Computed values

| compound | space group | system | theory | remark | result |
|---|---|---|---|---|---|
| sapphire (Al2O3) | - | Pd_Al center, total magnetic moment 0 μB for q = +1 and 1 μB for q = 0 | HSE | such values missed their lab check | relaxation energy (charge +1, from the geometry of charge 0) 1.30 eV; Huang Rhys factor (charge +1, from the geometry of charge 0) 17; effective phonon energy (charge +1, along the +1/0 configuration coordinate) 67 meV; relaxation energy (charge 0, from the geometry of charge +1) 1.42 eV; Huang Rhys factor (charge 0, from the geometry of charge +1) 19; effective phonon energy (charge 0, along the +1/0 configuration coordinate) 65 meV |
| c-Si | - | Mn_Si center, total magnetic moment 3 μB for q = 0 and 4 μB for q = -1 | HSE | may be a broken-symmetry spin state; such values missed their lab check | relaxation energy (charge 0, from the geometry of charge -1) 0.10 eV; Huang Rhys factor (charge 0, from the geometry of charge -1) 5.3; effective phonon energy (charge 0, along the 0/-1 configuration coordinate) 19 meV; relaxation energy (charge -1, from the geometry of charge 0) 0.10 eV; Huang Rhys factor (charge -1, from the geometry of charge 0) 5.4; effective phonon energy (charge -1, along the 0/-1 configuration coordinate) 19 meV |
| InGaZnO4 | P2/m, No. 10 | Re_Ga center, cation-ordered cell, M = 1 μB at charge +3, M = 2 μB at charge +2 | r²SCAN | such values missed their lab check | relaxation energy (charge +3, from the geometry of charge +2) 0.83 eV; Huang Rhys factor (charge +3, from the geometry of charge +2) 20; effective phonon energy (charge +3, along the +3/+2 configuration coordinate) 35 meV; relaxation energy (charge +2, from the geometry of charge +3) 0.90 eV; Huang Rhys factor (charge +2, from the geometry of charge +3) 22; effective phonon energy (charge +2, along the +3/+2 configuration coordinate) 35 meV |
| 4H-SiC | - | Rh_i center, total magnetization (μB): 2 for q = +1, 1 for q = 0, metastable minimum for q = +1 | HISS | such values missed their lab check | relaxation energy (charge +1, from the geometry of charge 0) 0.55 eV; Huang Rhys factor (charge +1, from the geometry of charge 0) 22; effective phonon energy (charge +1, along the +1/0 configuration coordinate) 22 meV; relaxation energy (charge 0, from the geometry of charge +1) 0.76 eV; Huang Rhys factor (charge 0, from the geometry of charge +1) 17; effective phonon energy (charge 0, along the +1/0 configuration coordinate) 42 meV |